Formula  System  Functional  Remark  Core-level Ir 4f7/2 binding energy (from the Fermi level, calibrated to one measured line) [eV]  Core-level Ir 4f7/2 binding-energy shift (relative to the substrate's own line) [eV]  Initial-state part of the Ir 4f7/2 shift (relative to the substrate's own line) [eV]  Final-state (screening) part of the Ir 4f7/2 shift (relative to the substrate's own line) [eV]
Ir(111)-(2×2) with 0.25 ML of O in fcc sites  surface Ir atom (bonded to 9 Ir, and to Al of the adsorbate; 1.3 Å below the adsorbate-free surface's top heavy atom) beside reacted AlMe2Cl (split into CH3AlCl (on Ir and O) and CH3 (on O)), coverage 0.98 × 10¹⁴ cm⁻²  r²SCAN ΔSCF on r²SCAN+rVV10 geometries  its lab check passed, but had no case like this; other products may be lower  60.43  -0.38  -0.49  0.11